According to DFT-r2SCAN, a (110)-oriented surface of K2OsBr6 (C2/m) (11.7 Å thick film) has an electron affinity of 5.2 eV.

According to DFT-PBEsol, a (100)-oriented surface of ordered Hg0.4Zn0.6S (Imm2) (3.9 Å thick film) has an electron affinity of 3.9 eV.